At the r2SCAN level, an O atom (neighbours Zn at 2.06 Å (which has 4 O), In at 2.11 Å (6 O), In at 2.23 Å (6 O), In at 2.29 Å (6 O)) in a-InGaZnO4 (cooling rate 3 K/ps) (sample 8, generated by quenching, no defect introduced) (remark: not checked against measurements; a learned potential made the glass) shows an initial-state contribution to the O 1s binding energy shift from the average over O atoms in the defect-free film of -0.20 eV.